Calculated properties

crystal & space group & theory & surface energy [J/m2] \\
\hline
Ga9Ge2BiAs6(010) surface & Imm2 & r2SCAN & 0.57 \\